With GGA-PBEsol, we obtain for rhombohedral ZrV2N3 (zirconium vanadium nitride) (R32) a lowest optical phonon at the zone centre (negative if imaginary) of 191.2 cm⁻¹, a resistivity from phonons at 300 K (in the basal plane) of 95.97 μΩ cm, a resistivity from phonons at 300 K (along c) of 43.86 μΩ cm, an electron-phonon coupling constant λ of 0.425 and an electrons' mean free path at 300 K of 2.885 nm.